{"compound": "SiGe₅Sb₈", "space_group": "Pm", "method": "DFT (PBE)", "mean distance from the Sb site to its 3 nearest neighbours [Å]": 2.739}
{"compound": "Sn₂ZnO₃ (tin zinc oxide)", "space_group": "P4/nmm", "method": "PBE+D3(BJ)", "formation energy [eV per atom]": -1.2}
{"compound": "Ba₂SrWO₆ (barium strontium tungsten oxide)", "space_group": "R3̄", "method": "r2SCAN meta-GGA", "volume [Å³ per atom]": 16}
{"compound": "Cs₃MnNi₂F₉ (cesium manganese nickel fluoride)", "space_group": "P6₃/mmc", "method": "r2SCAN meta-GGA", "largest spin moment on one atom [μB]": 4.590}
{"compound": "Ga₃AlN₂P₂", "space_group": "Cm", "method": "DFT (PBEsol)", "volume [Å³ per atom]": 15}
{"compound": "Y₂Al₃BN₆", "space_group": "Cm", "method": "DFT (PBEsol)", "mean distance from the Y site to its 4 nearest neighbours [Å]": 2.218}
{"compound": "HgZn₃S₄ (mercury zinc sulfide)", "space_group": "P3m1", "system": "+1.5% biaxial strain in (0001), no Poisson relaxation", "method": "DFT-LDA", "mean electron effective mass [electron masses]": 0.09}
{"compound": "NaLiNb2O6", "space_group": "R3", "system": "+2% biaxial strain in the (0001) plane", "method": "DFT (PBE)", "hole mass (harmonic mean over directions) [m_e]": 3.089}
{"compound": "AlGaB₂P₄", "space_group": "P4̄2m", "method": "SCAN", "remark": "doubtful: it includes the strain energy of another functional's geometry", "formation energy [eV per atom]": -0.3}
{"compound": "SnSi2", "space_group": "I-4m2", "method": "GW (G0W0@PBE)", "computed smallest direct gap [eV]": 0.721}
{"compound": "zinc tin trioxide (ZnSnO₃)", "space_group": "R3c", "system": "-3.6% isotropic strain within the (0001) plane", "method": "DFT (PBE)", "strain normal to the (0001) plane [%]": 3.471}
{"compound": "double perovskite barium yttrium tantalate", "space_group": "Fm3̄m", "system": "-1% strain applied along the [110] axis", "method": "DFT (PBE)", "density [g/cm³]": 6.930, "mean distance to the nearest neighbour [Å]": 2.226, "shortest distance from O to its first shell of neighbours [Å]": 2.006, "longest distance from O to its first shell of neighbours [Å]": 2.250, "mean transverse strain [%]": 0.282}